{"formula": "tetragonal ordered Ga0.25Al0.75N", "sg": "I-42m", "case": "-4.5% biaxial strain in the (100) plane, other dimensions held", "xc": "PBE", "remark": "doubtful", "hole effective mass (harmonic mean over directions) [m0]": 0.676}
{"formula": "zinc blende cadmium telluride", "case": "-1% biaxial strain in the (110) plane", "xc": "PBE", "hole effective mass (harmonic mean over directions) [m0]": 0.170, "experimental value": "unstrained CdTe (F-43m): hole mass = 0.72 m_e"}
{"formula": "rhombohedral ordered Sc0.5In0.5N", "sg": "R3m", "case": "at 5 GPa", "xc": "vdW-DF-cx", "hole effective mass (harmonic mean over directions) [m0]": 0.924}
{"formula": "cubic CsSrCl3 (cesium strontium chloride)", "sg": "Pm-3m", "case": "on the lattice of CsCdCl3", "xc": "PBEsol", "remark": "doubtful", "hole effective mass (harmonic mean over directions) [m0]": 0.766}
{"formula": "Al2PAs", "sg": "P3m1", "case": "-2.4% biaxial strain in the (11-20) plane", "xc": "r²SCAN", "hole effective mass (harmonic mean over directions) [m0]": 0.378, "strain energy Es [meV/atom]": 13.41, "mean in-plane stress (negative in compression) [GPa]": -4.116}
{"formula": "KNa3I4", "sg": "Pm-3m", "xc": "PBE", "hole effective mass (harmonic mean over directions) [m0]": 0.887, "VRH shear modulus G [GPa]": 7.38, "Hill-averaged Young's modulus [GPa]": 18.77, "highest Γ-point phonon frequency of the simulation cell [1/cm]": 143.4, "mixing enthalpy with respect to Fm-3m NaI and Fm-3m KI [meV/atom]": 26.72, "νH": 0.272}
{"formula": "zinc blende cadmium sulfide", "case": "-1.2% biaxial strain in the (001) plane", "xc": "PBEsol", "hole effective mass (harmonic mean over directions) [m0]": 0.272, "strain energy Es [meV/atom]": 1.276, "mean in-plane stress (negative in compression) [GPa]": -0.595, "experimental value": "unstrained CdS (wurtzite, zincblende): hole mass = 0.8 m_e (300 K)"}
{"formula": "hexagonal lanthanum oxysulfide", "case": "+4.5% biaxial strain in the (0001) plane", "xc": "PW91", "remark": "doubtful", "hole effective mass (harmonic mean over directions) [m0]": 1.968}
{"formula": "alpha-calcium fluoride", "case": "-3% biaxial strain in the (001) plane, other dimensions held", "xc": "LDA", "hole effective mass (harmonic mean over directions) [m0]": 1.632}
{"formula": "rock salt strontium telluride", "case": "at 1 GPa", "xc": "PBEsol", "hole effective mass (harmonic mean over directions) [m0]": 0.323, "VRH shear modulus G [GPa]": 23.20, "Hill-averaged Young's modulus [GPa]": 58.37, "c11 [GPa]": 98.46, "c12 [GPa]": 11.12}
{"formula": "tetragonal strontium molybdate", "xc": "r²SCAN", "hole effective mass (harmonic mean over directions) [m0]": 2.469}
{"formula": "antifluorite lithium sulfide", "case": "+2.4% biaxial strain in the (111) plane", "xc": "GLLB-SC", "hole effective mass (harmonic mean over directions) [m0]": 0.855}
{"formula": "zinc-blende ZnSe", "sg": "F-43m", "xc": "rSCAN", "hole effective mass (harmonic mean over directions) [m0]": 0.276, "experimental value": "hole mass = 0.6 m_e (density-of-states)"}
{"formula": "wurtzite zinc oxide", "case": "+2.25% biaxial strain in the (0001) plane", "xc": "PBE", "hole effective mass (harmonic mean over directions) [m0]": 0.388, "strain energy Es [meV/atom]": 7.790, "mean in-plane stress (negative in compression) [GPa]": 4.432, "experimental value": "unstrained ZnO (wurtzite, P63mc): hole mass = 0.59 m_e (single value)"}
{"formula": "hexagonal ordered Si0.5Sn0.5", "sg": "P-6m2", "xc": "r²SCAN", "hole effective mass (harmonic mean over directions) [m0]": 0.124}
{"formula": "δ-HAlO2", "sg": "Pmn21", "case": "+3% biaxial strain in the (001) plane, other dimensions held", "xc": "PBEsol", "remark": "doubtful", "hole effective mass (harmonic mean over directions) [m0]": 1.102}